DFT results

formula & symmetry & system & functional & remark & result \\
\hline
MgBiAsO4 & Cm, monoclinic & - & PBEsol & - & hole effective mass mh* harmonically averaged over directions 2.986 m_0; highest Γ-point phonon frequency of the simulation cell 650.7 1/cm \\
Fe5SiAs & P4/mmm, tetragonal & - & PBEsol & - & lattice parameter a 3.704 angstrom; unit-cell edge length c 6.062 angstrom; calculated density 7.632 g cm⁻³; mean nearest-neighbour distance 2.381 angstrom; shortest Si–X distance (X in the first shell) 2.423 angstrom; maximum first-shell bond length around silicon 2.619 angstrom \\
MgBeSe2 & Cm, monoclinic & - & HSE06 & - & calculated smallest valence-to-conduction band gap at the same k-point 3.877 eV; hole effective mass mh* harmonically averaged over directions 0.482 m_0 \\
strontium thioaluminate & I422, tetragonal & +1.6% biaxial strain in the (110) plane & PET-OMat-S (machine-learned potential) & - & atomic volume 25 Å^3/atom \\
InSbSe4 & C2/m, monoclinic & - & PET-OMAD-S (machine-learned potential) & - & formation energy from the elements -0.3 eV atom⁻¹ \\
LaPt2Al2 & I4/mmm, tetragonal & - & MACE-MPA-0 (machine-learned potential) & without LO-TO splitting & maximum zone-center phonon frequency (no LO-TO splitting) 300 1/cm \\
Sc2SeTe2 & R-3m & +0.75% shear strain between [1-100] and [11-20] & HSE06 & - & calculated bandgap energy 0.8 eV \\
MgYAl & P63/mmc & - & HSEsol+SOC & - & calculated bandgap energy 0.0 eV \\